## ScGeNbO6 (P42nm), neutral Ge-on-Nb antisite, 36-atom cell, from the pure elements
HSE06 results
remark: doubtful: it includes the strain energy of another functional's geometry
ΔE_f: 6.73 eV

## MgLaCoAl2 (P4/mmm), cobalt-site platinum, 1 out of 8
LDA results
near-Fermi-level density of states (DOS, window half-width ≈ 0.4 eV): 0.461 states/eV per atom

## Ba4P2O (Cmce), (110)-oriented surface, slab thickness = 9.7 Å
PBEsol results
electron affinity: 1.53 eV

## Ti2Ir3Sn2 (R3m), (11-20)-oriented surface, slab thickness = 6.6 Å
BEEF-vdW results
electron work function: 4.47 eV